Computed values

hexagonal La8Ga7Si9 in P-6m2; r²SCAN+rVV10; B_0: 84 GPa
Si15As11 in P2/m; r²SCAN; B_0: 21 GPa